- capture of a free electron by vapor-phase Al(CF₃)Cl₂ with dissociation to AlCl₂⁻ + CF₃: B2GP-PLYP-D3(BJ)//ωB97X-D3(BJ) (remark: not checked against measurements) thermochemical threshold Eth(0 K) 0.94 eV
- the gas-phase ion-pair formation e⁻ + MoO2F → MoOF⁺ + O⁻ + e⁻: PBE0-D3(BJ)//ωB97X-D3(BJ) (remark: not checked against measurements) thermochemical threshold Eth(0 K) 13.21 eV